Computed values

| crystal | space group | method | density [g/cc] | decomposition energy (negative if stable) [meV per atom] | cohesive energy [eV per atom] |
|---|---|---|---|---|---|
| Cs₃AuGe₄ | Pmmn | r2SCAN+rVV10 | 5.18 | -48 | 3.14 |